Simulation summary

Cu (Fm-3m), cleavage through a sheet of Mn on Cu sites in the (111) plane, 9.04 Mn per nm² or 1 per 2 primitive cells of the plane, neutral cell, cut between atomic planes 2.06 Å apart | PBEsol on rescaled r²SCAN geometries (remark: the same calculation in r2SCAN missed its lab check) | change in the relaxed work of separation per Mn atom (its segregation energy from the crystal to the new surface, negative if it embrittles): 0.12 eV | relative change in the relaxed work of separation (from the pure crystal's): 5.2 %